Calculated properties

According to HSE06, the F–vacancy complex (F_O–V_La) in rhombohedral LAO [R3̄c, no. 167] (charge-state-specific ground-state geometry) (remark: rough, as the host's stress is far from linear; not checked against measurements) has a pressure derivative of the (-1/-2) level position above the valence-band maximum of 0 meV/GPa and a pressure coefficient of EC − ε(-1/-2) of -9 meV/GPa.